Computed values

Au8In2Bi (No. 2)
functional: r²SCAN
colour CIELAB (L*): 87
colour CIELAB (a*): 1
colour CIELAB (b*): 5
colour CIELAB (C*): 5

Y3Mg2Au3Zn (No. 38)
functional: r²SCAN
colour CIELAB (L*): 83
colour CIELAB (a*): -4
colour CIELAB (b*): 4
colour CIELAB (C*): 6

NbPt5Zn4 (P4/mmm)
functional: r²SCAN
colour CIELAB (L*): 82
colour CIELAB (a*): 0.00
colour CIELAB (b*): 7
colour CIELAB (C*): 7

Sc2TiZn (No. 123)
functional: r²SCAN
colour CIELAB (L*): 76
colour CIELAB (a*): -1
colour CIELAB (b*): 4
colour CIELAB (C*): 4

NaCu4As2 (No. 166)
functional: r²SCAN
colour CIELAB (L*): 71
colour CIELAB (a*): -4
colour CIELAB (b*): -1
colour CIELAB (C*): 4

SnMo6S8 (No. 148)
functional: r²SCAN
colour CIELAB (L*): 71
colour CIELAB (a*): 1
colour CIELAB (b*): -1
colour CIELAB (C*): 1

La2PdZn7 (No. 115)
functional: r²SCAN
colour CIELAB (L*): 83
colour CIELAB (a*): 0.00
colour CIELAB (b*): 4
colour CIELAB (C*): 4

Ag2SnTe3 (Imm2)
functional: r2SCAN+rVV10
colour CIELAB (L*): 59
colour CIELAB (a*): 1
colour CIELAB (b*): -7
colour CIELAB (C*): 8

Nb9Pt4Ga (No. 140)
functional: r²SCAN
colour CIELAB (L*): 82
colour CIELAB (a*): 1
colour CIELAB (b*): 2
colour CIELAB (C*): 2

Mg3Au4Zn2 (C2/m)
functional: r²SCAN
colour CIELAB (L*): 91
colour CIELAB (a*): -1
colour CIELAB (b*): 5
colour CIELAB (C*): 5

TiTe (No. 109)
functional: r²SCAN
colour CIELAB (L*): 72
colour CIELAB (a*): -2
colour CIELAB (b*): -5
colour CIELAB (C*): 5

LaYAl6 (No. 160)
functional: r²SCAN
colour CIELAB (L*): 83
colour CIELAB (a*): -1
colour CIELAB (b*): -2
colour CIELAB (C*): 2

Sc4GeAs2S (No. 10)
functional: r²SCAN
colour CIELAB (L*): 70
colour CIELAB (a*): 0.00
colour CIELAB (b*): 1
colour CIELAB (C*): 1

Mg3Rh3Zn (No. 65)
functional: r²SCAN
colour CIELAB (L*): 77
colour CIELAB (a*): 2
colour CIELAB (b*): 3
colour CIELAB (C*): 3

BaAg6As2 (No. 123)
functional: r²SCAN
colour CIELAB (L*): 73
colour CIELAB (a*): -4
colour CIELAB (b*): -1
colour CIELAB (C*): 4

Sr2MgPt3Si4 (No. 115)
functional: r²SCAN
colour CIELAB (L*): 78
colour CIELAB (a*): 1
colour CIELAB (b*): 12
colour CIELAB (C*): 12

LaRhPt2Ga4 (No. 166)
functional: r²SCAN
colour CIELAB (L*): 75
colour CIELAB (a*): 0.00
colour CIELAB (b*): 3
colour CIELAB (C*): 3

Mg2Cu (I4/mcm)
functional: r²SCAN
colour CIELAB (L*): 94
colour CIELAB (a*): -1
colour CIELAB (b*): 4
colour CIELAB (C*): 4

LaSc3Ga4 (Pmma)
functional: r²SCAN
colour CIELAB (L*): 80
colour CIELAB (a*): 0.00
colour CIELAB (b*): -1
colour CIELAB (C*): 1

Sc5Ni4Pt (No. 123)
functional: r²SCAN
colour CIELAB (L*): 66
colour CIELAB (a*): 7
colour CIELAB (b*): 1
colour CIELAB (C*): 7

Y6Ge2AsSe3 (No. 12)
functional: r2SCAN+rVV10
colour CIELAB (L*): 64
colour CIELAB (a*): 2
colour CIELAB (b*): 1
colour CIELAB (C*): 2

ZrMoFe4 (No. 216)
functional: r²SCAN
colour CIELAB (L*): 82
colour CIELAB (a*): -1
colour CIELAB (b*): 2
colour CIELAB (C*): 2

Mn3Pd4Ga (I4/mmm)
functional: r²SCAN
colour CIELAB (L*): 79
colour CIELAB (a*): 0.00
colour CIELAB (b*): -1
colour CIELAB (C*): 1

CaLaNi4In2 (No. 25)
functional: r²SCAN
colour CIELAB (L*): 78
colour CIELAB (a*): 2
colour CIELAB (b*): 1
colour CIELAB (C*): 2